## rutile (titanium dioxide), Mg_Ti–Va_O center, charge -1, spin 1/2, about C1 symmetry, nucleus: Mg with 5 O at 1.95 to 2.04 Å, part of the defect, 3.38 Å from the atom with the most spin
HSE06 results
remark: the isotropic part lacks core polarization
²⁵Mg HFC principal component A_ii (smallest in magnitude): 0.06 MHz
intermediate-magnitude principal value of the ²⁵Mg hyperfine tensor: 0.08 MHz
²⁵Mg HFC principal component A_ii (largest in magnitude): -0.22 MHz

## bixbyite indium oxide [Ia3̄], Mg_In–Fᵢ center, charge -1, spin 1/2, on the In site with 6 O at a mean 2.18 Å, about C1 symmetry, nucleus: Mg with 6 O at 2.01 to 2.20 Å, part of the defect, 2.01 Å from the atom with the most spin
HSE06 results
remark: a lower, rearranged state exists; the isotropic part lacks core polarization
²⁵Mg HFC principal component A_ii (smallest in magnitude): 2.59 MHz
intermediate-magnitude principal value of the ²⁵Mg hyperfine tensor: 3.66 MHz
²⁵Mg HFC principal component A_ii (largest in magnitude): 3.71 MHz

## theta-alumina, Mg_Al–Si_Al center, charge -1, spin 1/2, on the Al site with 4 O at a mean 1.77 Å and the Al site with 6 O at a mean 1.93 Å, about C1 symmetry, nucleus: Mg with 6 O at 2.00 to 2.13 Å, part of the defect, 3.36 Å from the atom with the most spin
HSE06 results
remark: this charge is never the stable one; the isotropic part lacks core polarization
²⁵Mg HFC principal component A_ii (smallest in magnitude): -0.03 MHz
intermediate-magnitude principal value of the ²⁵Mg hyperfine tensor: -0.03 MHz
²⁵Mg HFC principal component A_ii (largest in magnitude): -0.19 MHz

## magnesium oxide, B_Mg–B_Mg center, charge -1, spin 1/2, about C2v symmetry, nucleus: Mg with 6 O at 1.91 to 2.14 Å, 4.4 Å from the atom with the most spin, mean of 2 alike
HSE06 results
remark: the isotropic part lacks core polarization
²⁵Mg HFC principal component A_ii (smallest in magnitude): -4.85 MHz
intermediate-magnitude principal value of the ²⁵Mg hyperfine tensor: -4.86 MHz
²⁵Mg HFC principal component A_ii (largest in magnitude): -6.04 MHz

## beta-Ga2O3 [C2/m], Mg on Ga's site next to Mg on Ga's site, charge 0, spin 1, on the Ga site with 4 O at a mean 1.84 Å and the Ga site with 6 O at a mean 2.00 Å, about C1 symmetry, nucleus: Mg with 4 O at 1.87 to 1.99 Å, part of the defect, 1.97 Å from the atom with the most spin
HSE06 results
remark: the isotropic part lacks core polarization
²⁵Mg HFC principal component A_ii (smallest in magnitude): 2.76 MHz
intermediate-magnitude principal value of the ²⁵Mg hyperfine tensor: 2.98 MHz
²⁵Mg HFC principal component A_ii (largest in magnitude): 3.22 MHz

## HZO [Pc], Mg_Hf–W_Hf center, polar orthorhombic phase, Hf and Zr in alternate (001) planes, charge +1, spin 1/2, about C1 symmetry, nucleus: Mg with 6 O at 2.03 to 2.38 Å, part of the defect, 2.1 Å from the atom with the most spin
HSE06 results
remark: the isotropic part lacks core polarization
²⁵Mg HFC principal component A_ii (smallest in magnitude): 2.37 MHz
intermediate-magnitude principal value of the ²⁵Mg hyperfine tensor: 3.11 MHz
²⁵Mg HFC principal component A_ii (largest in magnitude): 3.15 MHz

## aluminum nitride, B_Al–Mg_Al center, charge 0, spin 1/2, about Cs symmetry, nucleus: Mg with 4 N at 2.02 to 2.12 Å, part of the defect, 3.08 Å from the atom with the most spin
HSE06 results
remark: the isotropic part lacks core polarization
²⁵Mg HFC principal component A_ii (smallest in magnitude): 0.07 MHz
intermediate-magnitude principal value of the ²⁵Mg hyperfine tensor: 0.16 MHz
²⁵Mg HFC principal component A_ii (largest in magnitude): -0.23 MHz

## beta-Si3N4 [P63/m], Mg on Si's site next to interstitial O, charge -1, spin 1/2, about Cs symmetry, nucleus: Mg with 4 N at 1.91 to 2.22 Å and 1 O at 2.25 Å, part of the defect, 2.25 Å from the atom with the most spin
HSE06 results
remark: the isotropic part lacks core polarization
²⁵Mg HFC principal component A_ii (smallest in magnitude): 1.99 MHz
intermediate-magnitude principal value of the ²⁵Mg hyperfine tensor: 2.42 MHz
²⁵Mg HFC principal component A_ii (largest in magnitude): 2.59 MHz